Within r2SCAN, tetragonal LaFeAsO is found to have an electron effective mass for density of states calculations of 1.1 m_0, a N_C (300 K) of 3e+19 cm⁻³, an energy of the next same-spin conduction band above the lowest conduction band of 0.13 eV, a hole eff. mass of 0.80 m_0, a density of states effective mass of holes of 1.8 m_0 and a valence band effective density of states N_v at 300 K of 6.2e+19 cm⁻³.
Within r2SCAN+rVV10, La3SbSe6 (Cmc2_1) is found to have an effective mass of electrons along the crystallographic b axis of 0.88 m_0, an electron m* (∥ a) of 1.1 m_0 and an effective mass of electrons along the crystallographic c axis of 1.3 m_0.